DFT results

Within rVV10, Be3SO2 in Cmc21 (remark: doubtful) is found to have a mean electron mass of 0.75 m_e. BeMg3Te2S2 in Cm, no. 8 was studied in r2SCAN+D3(BJ)-ATM (remark: doubtful), where its mean electron mass equals 0.51 m_e.